With DFT-PBEsol, we obtain for the band of the wag of NH2 bonded to Hf and Si (the higher in wavenumber of 2 such; one mode per cell) at the reacting site after the step N-H* + HfCl4 → N-HfCl3* + HCl on (101) facet of SiO2 (α-cristobalite) terminated by NH2 at an areal density of 4.9 nm⁻² (A_cell = 1.6 nm²) (remark: not checked against measurements; one of several forms of this termination; the product may have lower forms; rough, from few k-points) an infrared intensity (per cell, summed over both in-plane directions) of 210 km/mol. With DFT-PBEsol, we obtain for the band of the twist of CH2 bonded to C and N (mixed with the wag of CH2 bonded to C and N; 4 modes per cell) at the reacting site after the step Hf(NEtMe)4 → Hf(NEtMe)3* + NEtMe* on clean silicon (100) surface with p(2×2) dimer buckling (A_cell = 1.2 nm²) (remark: not checked against measurements; the product may have lower forms; rough, from few k-points) an infrared intensity (per cell, summed over both in-plane directions) of 66 km/mol.